## fluorinated (001) surface of monoclinic HfO₂ with a bridging F coverage of 7.6 nm⁻², intact adsorbed CHF3, surface coverage 0.95 nm⁻²
r²SCAN on r²SCAN+rVV10 geometries results
remark: one of several forms of this termination; the surface is metastable, as it has a lower form
shift of the vacuum level by the adsorbate (relative to the adsorbate-free surface): -0.10 eV